According to DFT (r2SCAN), beryllium tetraboride [I4/m] has a mean atomic volume of 6 Å³/atom.